Computed values

## IrPd (Pmmm), SL with (m, n) = (3, 3)
PBEsol results
E_f: 0.05 eV per atom

## ordered AlP0.75As0.25 (Amm2)
mBJ results
CBM effective mass: 0.35 m0